Computed values

## LiCo₂Ge (I4/mmm)
r²SCAN results
computed band gap: 0.0 eV

## HfNi6Al (P4/mmm)
PET-OMat-S (machine-learned potential) results
shear modulus (Hill average): 90.24 GPa
Young's modulus (Hill average): 232.8 GPa
elastic constant C11: 270.4 GPa
elastic constant C12: 135.2 GPa
elastic constant C13: 149.9 GPa
elastic constant C33: 251.0 GPa